DFT results

YPd2Bi (space group Pm-3m) by LDA (remark: doubtful) → density of states within about 0.4 eV of the Fermi level 0.362 states/eV per atom
V2Y2O7 (space group Fd-3m, no. 227), under an applied pressure of 1.5 GPa by r2SCAN (remark: doubtful) → density of states within about 0.4 eV of the Fermi level 0.464 states/eV per atom